Task: estimate the r2SCAN result for the (11-20) face of VZnLa$_{2}$O$_{6}$ (R-3, rhombohedral) (d$_{slab}$ = 8.4 Å) (remark: doubtful: the result may have an error that comes from the set-up or the analysis).
Answer: largest spin moment on one atom 0.825 μB